compound; space group; case; experimental value; method; remark; result
bismuth scandium oxide (BiSc3O6); R-3; -; -; PBEsol; -; electron effective mass 1.48 m_e
K6H2ClF3; Cm; -; -; PBEsol; without LO-TO splitting; highest Γ-point phonon frequency 712 cm^-1
V-Ru compound V2Ru; P-3m1; -; -; PBEsol; -; volume per atom 13.0 Å3/atom
WSi; P213; -; -; AM05; -; N(E) within ~0.2 eV of E_F 0.570 states/eV per atom
ScZrTaO6; P42nm; -; -; SevenNet-0 (machine-learned potential); -; volume per atom 12.6 Å3/atom
V10CuAu; C2/m; +4.5% shear strain between [010] and [100]; -; r2SCAN; -; "N(E) within ~0.4 eV of E_F 1.020 states/eV per atom; E(ε) − E(0) 5.543 meV per atom; shear stress τ 2.953 GPa"
Fe-Co-Cu compound Fe2Co9Cu; P4/mmm; -; -; PET-OMat-S (machine-learned potential); -; softest optical mode frequency at q = 0 (negative if unstable) 100.1 cm^-1
tantalum titanium silicide (TaTiSi); P4/nmm; same cell size and shape as ZrTiSi; -; LDA; -; N(E) within ~0.2 eV of E_F 0.566 states/eV per atom
ordered Sn0.75Ge0.25Se; R3m; under uniaxial strain of +0.5% in the [0001] direction; -; PBEsol; -; "E(ε) − E(0) 0.054 meV per atom; uniaxial stress (+ tensile, − compressive) 0.155 GPa"
Sc-Ti-Ag compound ScTiAg4; P4/mmm; -; -; PET-OMat-S (machine-learned potential); -; "isotropic shear modulus μ (Hill approximation) 32.61 GPa; Hill Young's modulus E_H 88.06 GPa; elastic stiffness coefficient c11 112.9 GPa; elastic stiffness coefficient c12 103.3 GPa; elastic stiffness coefficient c13 71.74 GPa; elastic stiffness coefficient c33 165.4 GPa"
face-centered cubic Ar; -; at a pressure of 4.5 GPa; -; LDA; doubtful; hole conductivity effective mass (directional harmonic mean) 1.537 m_e
Sn2S3Se; C2/m; +1% biaxial strain in the (001) plane; -; r2SCAN+D3(BJ); -; electron effective mass 0.40 m_e
copper cobalt tin sulfide (CuCoSnS4); Imma; -; -; PBEsol+DMFT; -; theoretical band gap 0.21 eV
ordered Ba0.5Sr0.5Se0.75Te0.25; I4/mmm; at a pressure of 8 GPa; -; TM; doubtful; hole conductivity effective mass (directional harmonic mean) 0.382 m_e
ordered WS0.5Se1.5; P3m1; -; -; rev-vdW-DF2; -; theoretical band gap 0.88 eV
MgHg3Se3Te; P3m1; +3% biaxial strain in the (11-20) plane; -; LAK; -; "E(ε) − E(0) 11.30 meV per atom; direction-averaged in-plane stress σ_ip (positive for tension) 1.929 GPa"
double perovskite Pb2FeMoO6; -; -; -; MACE-MPA-0 (machine-learned potential); -; "isotropic aggregate V_P 5.315 km s⁻¹; v_t (polycrystal) 2.637 km s⁻¹; θ_D from elastic constants 373.2 K"
Ba2BiI; R-3m; -; -; PBEsol; -; electron effective mass 0.35 m_e
rubidium telluride (Rb2Te5); C2/m; -; -; WC; -; theoretical band gap 0.37 eV
Mo-Pd compound Mo8Pd; I4/mmm; -; -; SevenNet-0 (machine-learned potential); -; "isotropic shear modulus μ (Hill approximation) 33.17 GPa; Hill Young's modulus E_H 95.09 GPa; elastic stiffness coefficient c11 271.2 GPa; elastic stiffness coefficient c12 216.1 GPa; elastic stiffness coefficient c13 221.2 GPa; elastic stiffness coefficient c33 288.7 GPa"
Sc4Fe2O; I4/mmm; -; -; r2SCAN; -; "N(E) within ~0.2 eV of E_F 0.857 states/eV per atom; spin polarization P close to the Fermi level -40.41 %; maximum local spin moment 2.452 μ_B"
8H-ZnS; -; relaxed from P63mc; band gap 3.83 eV (8H); r2SCAN; -; theoretical smallest direct gap 2.738 eV
niobium vanadium boride (Nb4VB6); Cmmm; -; -; PET-OMat-S (machine-learned potential); -; heat of formation -0.73 eV atom⁻¹
aluminum hafnium niobium oxide (AlHf2NbO8); I-4m2; -2.4% biaxial strain in (001), no Poisson relaxation; -; AM05; -; "E(ε) − E(0) 22.52 meV per atom; direction-averaged in-plane stress σ_ip (positive for tension) -12.41 GPa"